Computed values

formula, symmetry, system, theory, average volume per atom [Å3/atom]
Al3GaO6, Pc, -2% uniaxial strain along [010], DFT (PBEsol), 8.5